[r2SCAN+rVV10] a-SiO₂ functionalized with OH at 4.1 groups/nm², C atom (in a molecule with no bond to the surface; bonded to 2 H and 2 C) of intact adsorbed Si(nPr)(OMe)3, coverage 0.69 per nm² (remark: one small patch, and a learned potential made the glass; the surface is metastable, as it has a lower form): bond length C-H = 1.10 Å, shortest bond length C-C = 1.52 Å, longest bond length C-C = 1.53 Å, height above the adsorbate-free surface's top heavy atom = -0.7 Å
[r2SCAN+rVV10] Ru(0001) surface with a 1/4 ML p(2×2) oxygen adlayer in hcp hollow sites, C atom (bonded to 2 H, C and Al; one of 3 alike) of intact adsorbed AlEt3, coverage 0.99 per nm²: bond length C-H = 1.10 Å, bond length C-C = 1.52 Å, bond length C-Al = 2.00 Å, height above the adsorbate-free surface's top heavy atom = 2.3 Å
[r2SCAN+rVV10] clean α-Al₂O₃(0001) slab, C atom (bonded to H and 2 C) of intact adsorbed pyrrole, coverage 0.73 per nm²: bond length C-H = 1.08 Å, shortest bond length C-C = 1.37 Å, longest bond length C-C = 1.44 Å, height above the adsorbate-free surface's top heavy atom = 2.8 Å
[r2SCAN+rVV10] amorphous InGaZnO4 with 6.9 OH per nm², C atom (bonded to 2 H and C, and to Ga of the surface) of intact adsorbed C2H4, coverage 0.86 per nm² (remark: one small patch, and a learned potential made the glass; the surface is metastable, as it has a lower form; a bond of the surface opens): bond length C-H = 1.09 Å, bond length C-C = 1.53 Å, bond length C-Ga (to the surface) = 1.97 Å, height above the adsorbate-free surface's top heavy atom = 0.7 Å